GGA-PBE run on intermetallic PtNiAl3 [P3m1, #156] finished: D(E) averaged from about 0.2 eV below to about 0.2 eV above EF = 0.209 states/eV per atom
r2SCAN+SOC run on WC-type ZrTe, biaxially strained by -0.75% in the (0001) plane (remark: doubtful) finished: D(E) averaged from about 0.2 eV below to about 0.2 eV above EF = 0.129 states/eV per atom
GGA-PBE run on potassium tin bismuth fluoride (KSn2BiF2) [P-6m2, #187], at a pressure of 2 GPa finished: D(E) averaged from about 0.2 eV below to about 0.2 eV above EF = 0.361 states/eV per atom
PW91 run on intermetallic TaNb3 [Fm-3m, #225], biaxially strained by -2% in the (001) plane finished: D(E) averaged from about 0.2 eV below to about 0.2 eV above EF = 1.408 states/eV per atom, Fermi-surface average of vF = 5.362 10⁵ m/s
GGA-PBE run on intermetallic IrCo [R-3m, #166] finished: D(E) averaged from about 0.2 eV below to about 0.2 eV above EF = 1.339 states/eV per atom, Fermi-surface average of vF = 4.131 10⁵ m/s, DOS spin polarization near EF = -12.52 %, largest atomic spin magnetic moment = 1.537 Bohr magnetons
LDA run on TiWCN [R3m, #160] finished: D(E) averaged from about 0.2 eV below to about 0.2 eV above EF = 0.330 states/eV per atom, Fermi-surface average of vF = 6.288 10⁵ m/s
GGA-PBEsol run on Cu3Al [P63/mmc] finished: D(E) averaged from about 0.2 eV below to about 0.2 eV above EF = 0.303 states/eV per atom, energy per atom referenced to the Pmmm structure = -51.44 meV/atom
WC run on tantalum tungsten selenide (TaWSe4), freestanding sheet finished: D(E) averaged from about 0.2 eV below to about 0.2 eV above EF = 0.560 states/eV per atom
GGA-PBE run on SrFeNO2 [P4/mmm, #123], biaxially strained by -1% in the (001) plane finished: D(E) averaged from about 0.2 eV below to about 0.2 eV above EF = 0.445 states/eV per atom, DOS spin polarization near EF = -3.18 %, largest atomic spin magnetic moment = 2.083 Bohr magnetons, E_strained − E_unstrained = 2.112 meV/atom, direction-averaged in-plane stress σip (positive for tension) = -2.835 GPa
GGA-PBEsol run on CSi3 [P3m1, #156], biaxially strained by -1% in the (0001) plane finished: D(E) averaged from about 0.2 eV below to about 0.2 eV above EF = 0.220 states/eV per atom, E_strained − E_unstrained = 1.921 meV/atom, direction-averaged in-plane stress σip (positive for tension) = -1.259 GPa
GGA-PBEsol run on lanthanum gallium arsenide (LaGaAs) [I-4m2, #119], biaxially strained by -2% in the (100) plane finished: D(E) averaged from about 0.2 eV below to about 0.2 eV above EF = 0.329 states/eV per atom, E_strained − E_unstrained = 5.341 meV/atom, direction-averaged in-plane stress σip (positive for tension) = -1.961 GPa
GGA-PBE run on zirconium vanadium nitride (ZrVN2) [P4/mmm, #123], under uniaxial strain of +1.5% in the [110] direction finished: D(E) averaged from about 0.2 eV below to about 0.2 eV above EF = 0.726 states/eV per atom, Fermi-surface average of vF = 3.920 10⁵ m/s, DOS spin polarization near EF = 42.89 %, largest atomic spin magnetic moment = 1.051 Bohr magnetons
r2SCAN+rVV10 run on hafnium niobium nitride (HfNb4N5) [Immm, #71], at a pressure of 4 GPa finished: D(E) averaged from about 0.2 eV below to about 0.2 eV above EF = 0.342 states/eV per atom
GGA-PBEsol run on intermetallic CoAl [P2_13, #198], under uniaxial strain of +0.5% in the [001] direction finished: D(E) averaged from about 0.2 eV below to about 0.2 eV above EF = 0.779 states/eV per atom, E_strained − E_unstrained = 0.230 meV/atom, uniaxial stress (tension positive) = 1.274 GPa
r²SCAN run on thallium potassium vanadium fluoride (Tl2KVF6) [Fm-3m, #225] finished: D(E) averaged from about 0.2 eV below to about 0.2 eV above EF = 0.750 states/eV per atom, DOS spin polarization near EF = 100 %, largest atomic spin magnetic moment = 1.831 Bohr magnetons
GGA-PBEsol run on intermetallic NbW6 [C2/m, #12] finished: D(E) averaged from about 0.2 eV below to about 0.2 eV above EF = 0.383 states/eV per atom